r2SCAN-L gives Hg4 Mg3 Se2 Te5 (R3m, no. 160) (remark: doubtful: it includes the strain energy of another functional's geometry) a heat of formation of -0.56 eV/atom.
HSE06+D3(BJ) gives C$_{7}$H$_{3}$F$_{2}$N (P2$_{1}$/m, no. 11) (under 3 GPa pressure) a calculated band-gap energy of 4.11 eV.
vdW-DF2 gives Ag1 Al3 Ni1 Pt1 Zr3 (P-62m, no. 189) a mean density of states in a window of roughly ±0.4 eV centred on E$_{F}$ of 0.583 states/eV per atom.
r2SCAN predicts that Al1 O3 Si1 (P-31m, no. 162) (remark: doubtful) has an electron effective mass of 2.43 m0.
MS0 predicts that Cl1 Ge1 H3 (Cmc2$_{1}$, no. 36) has an electron effective mass of 0.61 m0.
PBEsol predicts that Co2 Ir1 Ni2 (C2/m, no. 12) has a volume of 11.3 Å³ per atom.
r2SCAN gives Mo4 Ru1 Ti1 (C2/m, no. 12) a mean bond length between the Ru site and its 14 nearest neighbours of 2.896 Å.
MACE-MPA-0 (machine-learned potential) gives Cd1 O2 S12 Si4 Sr4 Zn1 (P-4, no. 81) (+1% uniaxial deformation along [100]) a volume of 23.6 Å³ per atom.